[DFT-HSE06] Rh2O3(II)-type alumina: computed E_g = 7.50 eV; vs observed: Al2O3 (α (corundum), R-3c): band gap 9.0 eV (approximate value)
[DFT-r2SCAN] bismuth indate [R-3, No. 148]: computed E_g = 2.14 eV
[DFT-r2SCAN] MgO4RbV [R3, No. 146]: net spin moment = 0.00 μB/atom
[DFT-HSE06] Cs2F6KLa [Fm-3m, No. 225]: computed E_g = 8.10 eV
[DFT-r2SCAN] AgCdF5 [P-1]: ρ = 4.76 g/cc, E_hull (compound itself excluded from the hull) = 52 meV/atom, cohesive energy (E_coh) = 2.90 eV atom⁻¹
[r2SCAN+rVV10] Cl5RbSn2 [I4/mcm, No. 140]: net spin moment = 0.00 μB/atom
[DFT-PBE] Ga4Mg [Immm, No. 71]: incompressibility = 48 GPa
[DFT-r2SCAN] cubic double perovskite lead magnesium tungstate: formation energy = -2.08 eV atom⁻¹
[DFT-PBE] FeZrCl6 [P-31c]: ρ = 2.49 g/cc, E_hull (compound itself excluded from the hull) = 10 meV/atom, cohesive energy (E_coh) = 3.90 eV atom⁻¹
[r2SCAN+rVV10] GaSeSi [R-3m, No. 166]: ρ = 4.22 g/cc, E_hull (compound itself excluded from the hull) = 4 meV/atom, cohesive energy (E_coh) = 3.96 eV atom⁻¹
[DFT-r2SCAN] BaBiCa [P6_3/mmc, No. 194]: largest local moment = 0.09 μB, saturation magnetic polarisation J_s = 0.03 T, magnitude of the spin polarization at the Fermi level = 13 %
[DFT-r2SCAN] FeMgO4Si [Imma, No. 74], element: Fe: range of ⁵⁷Fe Mössbauer isomer shifts across sites = 0.00 mm/s, ⁵⁷Fe quadrupole splitting = 2.55 mm/s